Computed values

According to LAK on r²SCAN geometries, an O atom (bonded to 2 Ga and 1 Zn; 1.91 Å from the defect) at an O vacancy (charge +2; the missing O was bonded to 1 In, 1 Ga and 2 Zn; nearest metals In at 2.4 Å, Zn at 2.4 Å, Ga at 2.6 Å, Zn at 3.0 Å and Zn at 3.2 Å) in a-InGaZnO4 model prepared by cooling at 270 K/ps (remark: such values missed their lab check; a learned potential made the glass) has a ¹⁷O C_Q of 3.83 MHz.